Computed values

Calculations on In on the Pb site in Pb2TiS6 in P-3m1 (1 in every 8 substituted) with r2SCAN (remark: doubtful) yield a total magnetization of the cell of 0.007 Bohr magnetons and a largest single-site spin moment (m_max) of 0.000 Bohr magnetons.
With PBEsol, we obtain for a neutral Cr-on-Fe antisite in FeCrB4 in P-6m2 (cell size N_atoms = 24) (remark: doubtful: the k-mesh, or the interpolation on it, may be too coarse) a DOS spin polarization near EF of 0.80 %, a total magnetization of the cell of 0.422 Bohr magnetons and a largest single-site spin moment (m_max) of 0.112 Bohr magnetons.
With WC, we obtain for the (111) surface of fluorite-type cobalt disilicide (thickness t = 15.3 Å) a density of states within about 0.2 eV of the Fermi energy of 0.450 states/eV per atom.
With PBE, we obtain for the (11-20) surface of AlBN2 in P3m1 (thickness t = 8.6 Å) (remark: doubtful: it includes the strain energy of another functional's geometry) a surface energy σ of 0.93 J m⁻².
Calculations on the (11-20) surface of ordered Mg0.5Zn0.5O in P3m1 (thickness t = 6.5 Å) with PBEsol yield a surface energy σ of 1.24 J m⁻².
With RPBE, we obtain for the (10-10) surface of wurtzite carborundum (slab thickness 13.3 Å, H-passivated) an E_vac − E_VBM of 4.89 eV.
Calculations on Mo3TiC2N2 in P3m1 with PBEsol yield an E_form of -0.54 eV atom⁻¹.
Calculations on Zr2As3Se in P4mm with PBE yield a lattice parameter along the a axis of 3.814 Å and a c of 8.131 Å.